DFT results

According to r²SCAN+rVV10, the (10-10) face of ScTi2Zn6 in P6/mmm (19.1 Å thick film) has a mean density of states in a window of roughly ±0.2 eV centred on E_F of 0.885 states/eV per atom.